{"compound": "triclinic Fe3IBr7", "space_group": "P1", "method": "r²SCAN+U+rVV10", "volume per atom [Å3/atom]": 27.9}
{"compound": "rhombohedral Sc4Pd2AuIn", "space_group": "R-3m", "method": "r²SCAN", "imaginary dielectric function ε_2 (interband only) at 3 eV": 7.5, "imaginary dielectric function ε_2 (interband only) at 5 eV": 11}
{"compound": "tetragonal La2Ir3ZnAs4", "space_group": "P-4m2", "method": "r²SCAN", "electric field gradient (EFG) V_zz at lanthanum nuclei [×10²¹ V/m²]": 2.51, "EFG asymmetry (La)": 0.76, "magnitude of the La quadrupole coupling constant [MHz]": 12.5, "La NQR frequency ν_NQR (highest line) [MHz]": 2.51, "electric field gradient (EFG) V_zz at zinc nuclei [×10²¹ V/m²]": -1.48, "EFG asymmetry (Zn)": 0.00}
{"compound": "Rb2Ni3RhF12", "space_group": "R-3m", "method": "HSE06", "size of the largest magnetic moment inside any nickel atomic sphere [μB]": 1.58}